{"formula": "Ba2SrS3", "sg": "P-3m1, no. 164", "xc": "r2SCAN+rVV10 shifted to the HSE06 gap", "direct absorption edge (α = 1 μm⁻¹) [eV]": 3.41, "calculated absorption edge offset above Eg [eV]": 0.26, "direct absorption edge (α = 10 μm⁻¹) [eV]": 3.63, "α_dir(589 nm) [per μm]": 0.00, "ideal solar cell efficiency for a 0.5 μm thick absorber with direct absorption only [%]": 1.5}